DFT results

[r2SCAN+rVV10] La8As3PSe4 (space group R-3m, No. 166): E_form = -2.11 eV/atom
[DFT (r2SCAN)] Ca5MgPd6 (space group Immm, No. 71): elastic modulus c44 = 28.2 GPa, elastic modulus c55 = 13.7 GPa, elastic modulus c66 = 28.0 GPa